Calculated properties

Ga5N4As (R3m) by HSE06 => volume 13.3 Å^3/atom
LuZnGa₂ (P4/mmm) by HSE06 => Debye temperature from elastic wave velocities 322.9 K
Au₂BrI (P4̄2₁m), 0.5 GPa by HSE06+D3(BJ) (remark: doubtful: the k-points may have missed a band edge, or a crossing of bands) => calculated energy gap 2.54 eV
InB₃N₄ (Cm), (001) in-plane biaxial strain of +0.5% by PBEsol => calculated minimum vertical band gap 0.779 eV
Cu₂ZnSiSe₂Te₂ (Fmm2), ε = +2% along [001], all other strain components zero by PBEsol (remark: doubtful: differences from other cells or methods may come from unequal k-meshes, smearings or other settings) => lowest ω_opt(Γ) (< 0 if imaginary) 55.98 cm-1
AgCuMgSiSe₄ (I4̄) by HSE06 => calculated minimum vertical band gap 1.877 eV, harmonic mean of the directional hole effective masses 0.440 m_e
Ba₄Hf₃O₁₀ (I4/mmm), +2.25% shear, axes [100] and [001] by vdW-DF2 => strain energy per atom 1.624 meV/atom, shear stress 1.411 GPa
CaPdAlSi2 (I-4m2) by HSE06 => mean density of states in a window of roughly ±0.2 eV centred on EF 0.176 states/eV per atom, Hill-averaged shear modulus GH 54.59 GPa, VRH-averaged elastic modulus E 138.5 GPa, C11 165.1 GPa, C12 50.47 GPa, C13 66.21 GPa
Ni₄TeS₃ (Pm) by rVV10 (remark: without LO-TO splitting) => top zone-centre optical mode 334 cm-1
AuRh (P6̄m2) by PBEsol => mean density of states in a window of roughly ±0.2 eV centred on EF 1.535 states/eV per atom, mean magnitude of the group velocity on the Fermi surface 2.909 10⁵ m/s, spin polarization near EF -29.29 %, maximum local spin moment 0.465 Bohr magnetons, ħω_p (directional average) 6.156 eV, in-plane Drude plasma frequency 6.252 eV
Mg₆TiO₈ (Fm3̄m) by PET-OMat-S (machine-learned potential) (remark: without LO-TO splitting) => top zone-centre optical mode 638 cm-1
Cs₃BO₃ (P6₃/m) by r²SCAN => calculated energy gap 1.34 eV
K3RbBr4 (Cmmm), on the lattice of K3RbCl4 by HSE06 => calculated minimum vertical band gap 5.821 eV
Ti₂Ta₂SeS (Imma) by HSE06+D3(BJ) => calculated energy gap 0.00 eV
AlB₂N₃ (P4̄m2), 1.5 GPa by HSE06 => calculated minimum vertical band gap 4.712 eV
Hg₈SeTe₇ (P4̄m2) by r²SCAN => volume 34.7 Å^3/atom